Computed values

Crystal	Space group	Case	Method	Remark	Result
O6PbSrTi2	P4mm	P4mm chemical order, 67% hetero-pairs	PBEsol	-	relative energy E_rel (reference: I4mm ordering) 0.757 meV/atom
Te2MoO9	Cmmm	-	PET-OMat-S (machine-learned potential)	without LO-TO splitting	highest optical phonon frequency at Γ 850 cm-1
Ta	Im-3m	-	PET-OMAD-S (machine-learned potential)	-	ΔE (vs. P42/mnm phase) -29.49 meV/atom
As4CaMgZn4	P2/m	(001)-plane biaxial strain: -2.4%	HSE06	-	computed lowest direct band-gap energy E_dir 1.180 eV
AlLaO6PbTi	F-43m	-	r2SCAN	-	volume per atom 11.5 Å^3/atom
N2NiSi	P3m1	shear strain of +4.5% between the [11-20] and [0001] directions	PBE	-	DOS at the Fermi level 0.610 states/eV per atom; mean Fermi velocity ⟨v_F⟩ 2.483 10⁵ m/s
ScTaPd6	P4/mmm	+1.5% uniaxial strain along [110]	PET-OMat-S (machine-learned potential)	-	elastic strain energy 2.363 meV/atom; applied uniaxial stress (σ > 0 for tension) 3.073 GPa
In4SSe3	R3m	at a pressure of 2 GPa	CHGNet 0.3.0+D3(BJ) (machine-learned potential)	-	volume per atom 26.5 Å^3/atom